DFT results

Crystal  Symmetry  System  Method  Remark  Result
trigonal ScHfN  P3m1, #156  -  DFT (PBEsol)  -  bulk modulus B 133 GPa
PdAu2Sn6  C2/m  (100) surface, 20.2 Å film  HSE12s  doubtful: it includes the strain energy of another functional's geometry  specific surface energy 0.65 J/m²
rhombohedral VP₂S₆  R3, #146  sheet, 2L  r²SCAN+rVV10  -  magnetic moment 0.11 μ_B/atom
tetragonal Mn₃Co₄Pt  P-4m2, #115  -  PBEsol+DMFT  -  largest long-lived d-shell local moment in the paramagnetic state 3.557 Bohr magnetons; highest instantaneous on-site magnetic moment of the d electrons 3.722 Bohr magnetons
Yb2AgAuIn4  Amm2  -  PET-OMat-S (machine-learned potential)  -  mean atomic volume 23.1 Å³ per atom
BaPt₄Al₄  -  (101) film, roughly 8 angstroms thick, using the ordered phase's crystallographic axes, outermost aluminum atoms replaced by indium  r2SCAN meta-GGA  -  theoretical band gap 0.00 eV
monoclinic Zn₃CdHg₆S₄Te₆  Pm, #6  -  HSE06 hybrid DFT  -  theoretical band gap 0.00 eV
orthorhombic CaCuP₂(100) surface  Cmcm, #63  10.2 Å thick  TM  -  D(E) averaged from about 0.2 eV below to about 0.2 eV above EF 0.368 states/eV per atom
tetragonal MnPd₂Ga  P4/mmm, #123  neutral antisite Pd on the Mn sublattice (PdMn), 32-atom supercell  BEEF-vdW  -  D(E) averaged from about 0.4 eV below to about 0.4 eV above EF 0.447 states/eV per atom; spin polarization near the Fermi level -55.86 %; net spin magnetic moment per cell 30.46 Bohr magnetons; highest spin magnetic moment among all atomic sites 3.899 Bohr magnetons
orthorhombic Mn₆Co₅Pt  Immm, #71  -  HSE06 hybrid DFT  doubtful: it includes the strain energy of another functional's geometry  E_form -0.11 eV atom⁻¹
tetragonal TiAu₄  I4/m, #87  -  mBEEF  -  D(E) averaged from about 0.4 eV below to about 0.4 eV above EF 0.696 states/eV per atom
ZrTaC2  P4/nmm  (100) surface, 9.6 Å film  r²SCAN+SOC  doubtful: it includes the strain energy of another functional's geometry  specific surface energy 3.32 J/m²
hexagonal MgYbGa₄(11-20) surface  P-6m2, #187  10.9 Å thick  r²SCAN+SOC  doubtful: it includes the strain energy of another functional's geometry  specific surface energy 1.04 J/m²
orthorhombic ZnP₂O₄H₄  Pmma, #51  neutral Zn vacancy (VZn), 44-atom cell, μi = μi(pure element)  rVV10  -  formation energy 6.42 eV
trigonal PdAuNiSn₂(11-20) surface  P3m1, #156  6.6 Å thick  r2SCAN meta-GGA  -  specific surface energy 0.86 J/m²
orthorhombic LiCaBi(100) surface  Pnma, #62  11.5 Å thick  HSE06 hybrid DFT  -  theoretical smallest direct gap 0.897 eV